CaMgSi2O6 (amorphous), reaction Si-O + HF → Si-F + H-O of one molecule with one Si-O bond, product state of a bond of 1.67 Å taken as typical, attacked Si having 4 O neighbours, leaving O having 2 Si and 1 Ca neighbours at 88° and 111° from the bond by r²SCAN+rVV10 (remark: a learned potential made the glass; other bonds change too) => leaving-group distance d(Si–O_lg) at the attacked Si 3.07 Å, distance from the molecule-derived F to the attacked Si site 1.70 Å, F–H distance (F from the molecule, H the transferred atom) 1.66 Å, leaving O–transferred H separation 0.97 Å
ZrSiO4 (amorphous), reaction Si-O + H2 → Si-H + H-O of one molecule with one Si-O bond, product state of a bond of 1.65 Å taken as typical, attacked Si having 4 O neighbours, leaving O having 1 Si and 2 Zr neighbours at 98° and 139° from the bond by r²SCAN+rVV10 (remark: a learned potential made the glass; the attacked bond doesn't fully break) => leaving-group distance d(Si–O_lg) at the attacked Si 1.99 Å, Si···H separation of the attacked centre and the guest molecule's attacking atom 1.53 Å, r(attacking H···transferred H) 1.94 Å, leaving O–transferred H separation 0.99 Å